Computed values

| formula | space group | case | method | result |
|---|---|---|---|---|
| ThSi2-type yttrium disilicide | I4₁/amd | Ta-for-Y substitution (Ta_{Y}), 25% Ta | r²SCAN | density of states within about 0.4 eV of the Fermi level 0.346 states/eV per atom |
| BaCrS₃ | P6₃/mmc | - | HSE | density of states within about 0.4 eV of the Fermi level 0.191 states/eV per atom; spin polarisation near the Fermi level 60.33 %; largest spin moment on one atom 2.458 μB |